First-principles data

| crystal | symmetry | system | method | remark | result |
|---|---|---|---|---|---|
| NbFe4Pd | F-43m | - | hybrid DFT (HSE06) | - | lowest zone-center optical phonon frequency (negative if imaginary) 92.71 cm⁻¹ |
| Ba4Y3LuO10 | Cm | -3% (010) biaxial strain | DFT-PBEsol | - | lowest zone-center optical phonon frequency (negative if imaginary) 60.71 cm⁻¹; ⟨ε∞⟩ 4.125; static refractive index n(0) averaged over directions 2.031 |
| C49 ZrSi2 | - | under uniaxial strain of -1.5% in the [100] direction | PET-OMat-S (machine-learned potential) | - | lowest zone-center optical phonon frequency (negative if imaginary) 156.0 cm⁻¹ |
| 1T-PtS2 | P-3m1 | -1.5% biaxial strain in the (10-10) plane | GFN1-xTB (tight binding) | - | lowest zone-center optical phonon frequency (negative if imaginary) -305.6 cm⁻¹ |
| TaCrMn | Imma | - | PET-OMat-S (machine-learned potential) | - | lowest zone-center optical phonon frequency (negative if imaginary) 136.6 cm⁻¹ |
| Mn2CoIn | F-43m | - | DFT-PBEsol | not the ground state | lowest zone-center optical phonon frequency (negative if imaginary) 155.7 cm⁻¹ |
| Rh2FeAl | P4/mmm | - | HSEsol | - | lowest zone-center optical phonon frequency (negative if imaginary) 157.2 cm⁻¹ |
| WPt5 | P-62m | +3% uniaxial strain along [1-100] | EAM (force field) | - | lowest zone-center optical phonon frequency (negative if imaginary) 46.16 cm⁻¹ |